DFT results

formula  space group  system  method  median mean free path (MFP) of heat-conducting phonons [nm]  median speed of heat-carrying phonons [km/s]  median phonon scattering time for heat-carrying modes [ps]
gadolinium oxyfluoride (GdOF)  #166  T = 600 K  r2SCAN  10  2.7  3.8